Computed values

Crystal, Symmetry, System, Functional, Remark, Result
NbN, P-6m2, Pt atom occupying a N lattice site, PBEsol on r2SCAN geometries, not checked against measurements, solution energy (against bulk Pt and N2) 9.35 eV
AlInP2, P-4m2, "Ag atom occupying an In lattice site, growth conditions chosen to minimise the dopant's formation energy, chemical potentials of 0 eV (Ag) and -0.68 eV (In) referenced to the elements", r2SCAN with HSE06 band edges + a polaron self-interaction correction, not checked against measurements, formation energy with Fermi level at valence band top (charge -1) 2.64 eV; formation energy with Fermi level in mid gap 1.51 eV
MgZnO2 (Pmc21) with In on 12.5% of the Mg sites (2.6×10²¹ cm⁻³), -, "ordered alloy, periodic array of neutral dopants, at the undoped r2SCAN lattice, no spin-orbit coupling", TASK on r2SCAN geometries, "the same calculation in HSE06 missed its lab check; the mass is rough, as the band is strongly mixed", optical effective mass of the electrons 0.696 m_e; unscreened plasma energy 2.29 eV
Si(110) covered by 1 ML H (one per top Si atom), -, "etch step (*Si)(*SiH)2SiBr + Br(g) → (*SiH)2SiBr2 + *Si• (Br• breaking the Si-Si back bond), 1.25 nm² surface cell", HSE06-D3(BJ)//r2SCAN+rVV10, this method missed its lab check on barriers; a barrierless path may exist; a lower path may exist; semilocal DFT tends to lower or remove radicals' barriers; the etchant has already bound at the start; the saddle covers only part of the step; the saddle may be that of another motion, reverse barrier 0.79 eV
"(-111) facet of monoclinic ZrO2, bare before replacement of O by 2 F at 0.8 nm⁻²", -, "recoil ejection of ZrF from the surface, collective outward surface-normal recoil of 21.11 eV on ZrF with its co-shared ligands, 5 Zr-O, 1 Zr-F and 1 F-Zr substrate bonds, Zr 1.15 Å below the highest atom, 1.33 nm² cell, 0 K, one trajectory, ejecta = kicked atoms and ligands that came along, less those that separated", r2SCAN molecular dynamics, "may be off, as the trajectory didn't conserve energy well", magnetic moment within the departing fragment's atomic spheres (at 8.81 fs) 0.00 μB; magnetic moment within the departing fragment's atomic spheres (at 18.42 fs) 0.00 μB; magnetic moment within the departing fragment's atomic spheres (at 29.01 fs) 0.00 μB; magnetic moment within the departing fragment's atomic spheres (at 39.51 fs) 0.00 μB; magnetic moment within the departing fragment's atomic spheres (at 55.5 fs) 0.00 μB; magnetic moment within the departing fragment's atomic spheres (at 75.87 fs) 0.00 μB
an O vacancy near the interface of HfO2 on Ge(001), -, "0.4 Å into the amorphous HfO2 from interface 1, the upper (001) face of Ge against HfO2, at a site bonded to 2 Ge + 1 Hf, Fermi level at the VBM of Ge, against O2 molecules", hybrid DFT (HSE06), one site in one model; includes a wider rearrangement of the stack; not checked against measurements, formation energy (charge -1) 4.11 eV
TiB2, P6/mmm, "AlB2-type structure, in tension along [2-1-10], other stresses relaxed", RPBE, past the first instability in r2SCAN, true tensile stress (at 20% tensile strain) 66.8 GPa; true tensile stress (at 22.5% tensile strain) 68.7 GPa; true tensile stress (at 25% tensile strain) 69.6 GPa; true tensile stress (at 27.5% tensile strain) 69.5 GPa; true tensile stress (at 30% tensile strain) 68.6 GPa; true tensile stress (at 32.5% tensile strain) 67.0 GPa
gaseous SOI2, -, name: diiodooxosulfur, G0W0@ωB97X-D3(BJ)//ωB97X-D3(BJ), -, "binding energy of occupied level 7 (counted from the highest, with levels of like energy grouped) 15.2 eV; binding energy of occupied level 8 (counted from the highest, with levels of like energy grouped) 15.5 eV; binding energy of occupied level 9 (counted from the highest, with levels of like energy grouped) 15.5 eV; binding energy of occupied level 10 (counted from the highest, with levels of like energy grouped) 19.9 eV"